DFT results

Within HSE06 hybrid DFT, HgIn<sub>2</sub>SnP<sub>4</sub> (#121) (temperature: 300, grain: 50) is found to have a lattice thermal conductivity in its best direction at 300 K by the Boltzmann equation in HSE06 of 8.68 W/(m K), a mean lattice thermal conductivity with one isotope of each element at 300 K by the Boltzmann equation in HSE06 of 8.78 W/(m K), a share of the heat-carrying phonons' scattering that is by four-phonon collisions at 300 K by the Boltzmann equation in HSE06 of 22.3 %, a free path beyond which half of the heat is carried at 300 K by the Boltzmann equation in HSE06 of 97.5 nm, a lattice thermal conductivity along a at 300 K by the Boltzmann equation in HSE06 of 8.68 W/(m K) and a lattice thermal conductivity along b at 300 K by the Boltzmann equation in HSE06 of 8.68 W/(m K).
Within r2SCAN meta-GGA, BaTiHO2 (P4/mmm) is found to have an energy of formation of -2.45 eV per atom.
Sc<sub>3</sub>ZrN<sub>3</sub> (#8) (spin-orbit: if heavy) was studied in isotropic Eliashberg theory in r2SCAN, where its superconducting temperature by isotropic Eliashberg theory in r2SCAN, with any correction for spin-orbit coupling equals 2.5 K.
Within HSE06 hybrid DFT, MgSnTe<sub>2</sub> (#186) is found to have a theoretical band gap of 0.62 eV.
Hf<sub>2</sub>Ni<sub>4</sub>Cu (#12) was studied in r2SCAN meta-GGA, where its volume equals 13.4 Å³ per atom.
AlZr<sub>8</sub>N<sub>7</sub> (#194) was studied in r2SCAN meta-GGA, where its width of the hyperbolic range of photon energy equals 0.00 eV, its chroma C* equals 10, its lightness L* equals 85, its redness a* equals 2, its yellowness b* equals 10 and its least plasma energy over polarisations equals 2.59 eV.
Within r2SCAN+rVV10, HfSn<sub>2</sub>S<sub>4</sub> (#55) is found to have a bulk modulus of 19 GPa.
IrSbTe (#198) was studied in r2SCAN meta-GGA, where its energy of formation equals -0.48 eV per atom.
Within r2SCAN meta-GGA, R-Nb2O5 (C2/m) (temperature: 300) is found to have a lattice thermal conductivity in its best direction at 300 K by the Boltzmann equation in r2SCAN of 10.75 W/(m K), a mean lattice thermal conductivity with one isotope of each element at 300 K by the Boltzmann equation in r2SCAN of 9.42 W/(m K), a share of the heat-carrying phonons' scattering that is by four-phonon collisions at 300 K by the Boltzmann equation in r2SCAN of 9.0 %, a free path beyond which half of the heat is carried at 300 K by the Boltzmann equation in r2SCAN of 22.6 nm, a lattice thermal conductivity along a at 300 K by the Boltzmann equation in r2SCAN of 7.08 W/(m K) and a lattice thermal conductivity along b at 300 K by the Boltzmann equation in r2SCAN of 10.75 W/(m K). As measured, Nb2O5 (amorphous) has a thermal conductivity of 1.1 W/(m K) (film, 298 K, after heating to 500 C, picosecond thermoreflectance).
pyrite-type RuTe<sub>2</sub> (temperature: 300) was studied in Boltzmann equation in r2SCAN, where its mean lattice thermal conductivity in r2SCAN at 300 K equals 17.0 W/(m K), its lattice thermal conductivity in its worst direction at 300 K by the Boltzmann equation in r2SCAN equals 17.01 W/(m K), its ratio of the best direction's lattice thermal conductivity to the worst's at 300 K by the Boltzmann equation in r2SCAN equals 1.00, its mean width of the phonons, as a share of their frequency, at 300 K by the Boltzmann equation in r2SCAN equals 0.20 % and its share of the lattice thermal conductivity that is tunnelling between modes at 300 K by the Boltzmann equation in r2SCAN equals 2.00 %.
Within r2SCAN+rVV10, Sc2CuZn (Fm-3m) is found to have a bulk modulus of 91 GPa.
LaS (P63/mmc) was studied in r2SCAN meta-GGA, where its density equals 5.41 g/cm³, its energy above competing phases equals 193 meV/atom, its cohesive energy equals 5.69 eV/atom and its states at Fermi level equals 0.56 per eV per atom. Measurements on LaS (Fm-3m) find a density of 5.75 g/cm³ (293 K) and a cohesive energy of 6.093 eV per atom (298 K).
LaRuOsB<sub>2</sub> (#22) was studied in r2SCAN meta-GGA, where its net moment equals 0.00 μB per atom.
Within r2SCAN meta-GGA, Zn<sub>2</sub>TaN<sub>3</sub> (#44) is found to have a shear modulus of 63 GPa and a Young's modulus of 167 GPa.
A (0001) slab of ZnSn(BO<sub>3</sub>)<sub>2</sub> (#148) was studied in r2SCAN meta-GGA, where its surface energy equals 0.92 J/m².
A (010) slab of TiP<sub>2</sub>O<sub>6</sub>S (#43) was studied in r2SCAN+rVV10, where its surface energy equals 0.66 J/m².